Simulation summary

Compound; Symmetry; Theory; Volume [Å³ per atom]
Zr4C2O; C2/m; SevenNet-l3i5 (machine-learned potential); 14.5
Mg6Si3Ge; Amm2; TM; 18.7